When double perovskite Ba2LiReO6 is calculated with GGA-PBEsol (remark: doubtful), the hole effective mass (harmonic mean over directions) is 2.379 m_e.